Computed values

Calculations on orthorhombic titanium orthosilicate (Cmmm) with mBJ yield an electron effective mass of 1.12 m0. With HSE06+D3, we obtain for monoclinic BF₂ (P2₁/c) (P = 2 GPa) (remark: doubtful: it relaxed to a cell whose proportions differ from the given one's by over 8%; without LO-TO splitting) a highest-frequency Γ mode without LO–TO splitting of 1439 cm^-1. Calculations on trigonal Zn₃HgCd₂Te₆ (P3m1) with DFT (r2SCAN) yield a lattice constant a of 4.471 Å, a lattice parameter c of 22.08 Å, a density ρ of 6.025 g cm⁻³ and an average nearest-neighbour interatomic distance of 2.707 Å. With hybrid DFT (HSE06), we obtain for hexagonal NiMgP (P6₃/mmc) (remark: doubtful: it includes the strain energy of another functional's geometry) a formation energy from the elements of -0.58 eV per atom. With HSE06+D3, we obtain for rhombohedral titanium difluoride (R3m) (remark: without LO-TO splitting) a highest-frequency Γ mode without LO–TO splitting of 593 cm^-1. With AM05, we obtain for tetragonal ordered Rb₀.₂₅K₀.₇₅NaS (I4mm) (+1.8% shear deformation between [100] and [001]) a calculated lowest direct band-gap energy E_dir of 2.524 eV. Calculations on K5AuI2Br2 (Cm) with DFT (r2SCAN) yield a formation energy from the elements of -1.60 eV per atom. With PET-OMAD-S (machine-learned potential), we obtain for trigonal Cu₂Mg₂Ca₃As₄ (P-3m1) a G_H of 40.46 GPa, a VRH Young's modulus of 98.67 GPa, an elastic stiffness constant C11 of 132.3 GPa, an elastic stiffness constant C12 of 42.11 GPa, an elastic stiffness constant C13 of 29.02 GPa and an elastic stiffness constant C33 of 81.25 GPa. With DFT (r2SCAN), we obtain for hexagonal tantalum monocarbide (P-62m) (in the TaN lattice) a DOS within ~0.2 eV of E_F of 0.593 states/eV per atom. With DFT (LDA), we obtain for cubic Zn₄Mo (Im-3m) an atomic volume of 19.2 A^3/atom. Calculations on tetragonal CuRuHfSi₂ (I-4m2) (biaxial ε_∥ = +2.25%, (001) plane) with optB86b-vdW yield a DOS within ~0.2 eV of E_F of 0.656 states/eV per atom. Calculations on monoclinic CuScSSe (C2/m) with N12 yield a formation energy from the elements of -1.13 eV per atom. With hybrid DFT (HSE06), we obtain for tetragonal CoFeZrSc (P4mm) a DOS within ~0.4 eV of E_F of 0.245 states/eV per atom and a Γ-point frequency of the computational cell's topmost phonon branch of 318.6 cm^-1. With DFT (PBEsol), we obtain for Sc4CS2 (Cmmm) a lowest zone-center optical phonon frequency (negative if imaginary) of 165.5 cm^-1, a λ_e-ph of 0.242 and an electron mean free path at 300 K of 7.407 nm. Calculations on CrIr3 (Pm-3m) with PBEsol+SOC yield a magnetization M of 0.29 Bohr magnetons per atom. Calculations on rhombohedral VAuS₂ (R-3m) with RPA@r²SCAN (remark: doubtful: it includes the strain energy of another functional's geometry) yield a formation energy from the elements of -0.74 eV per atom. With DFT (r2SCAN), we obtain for orthorhombic FeV₂ (Cmcm) a Debye temperature (elastic) of 537.3 K. With BLYP, we obtain for rhombohedral GaNi₂Y (R-3m) a formation energy from the elements of -0.56 eV per atom. Calculations on D019 AlZr₃ with DFT (LDA) yield a DOS within ~0.2 eV of E_F of 0.827 states/eV per atom. With MS-B86bl, we obtain for orthorhombic Tl₂BaTe₄ (Cccm) (remark: doubtful: it includes the strain energy of another functional's geometry) a formation energy from the elements of -0.64 eV per atom. Calculations on Zr3STe5 (P3m1) with hybrid DFT (HSE06) (remark: doubtful: it includes the strain energy of another functional's geometry) yield a formation energy from the elements of -1.17 eV per atom. With DFT (PBEsol), we obtain for trigonal ordered CsLaS₀.₅Se₁.₅ (P3m1) (biaxial ε_∥ = -0.75%, (0001) plane) (remark: without LO-TO splitting) a highest-frequency Γ mode without LO–TO splitting of 231 cm^-1. Calculations on trigonal Bi₂CaO₆ (P-31m) (biaxial ε_∥ = -1%, (0001) plane) with MACE-MPA-0 (machine-learned potential) yield an E_strain of 2.234 meV per atom and a ⟨σ_∥⟩ (tension positive) of -2.338 GPa. Calculations on B2 ruthenium aluminide (Pm-3m) (biaxial ε_∥ = -1.5%, (110) plane) with DFT (r2SCAN) yield a lowest zone-center optical phonon frequency (negative if imaginary) of 318.2 cm^-1.